Simulation summary

chalcopyrite CuBS<sub>2</sub>(101) deposited on cubic SrO(100) | r2SCAN+rVV10 with HSE06 band edges | band offset VBM(CuBS<sub>2</sub>) − VBM(SrO) 1.17 eV | band offset CBM(CuBS<sub>2</sub>) − CBM(SrO) -0.865 eV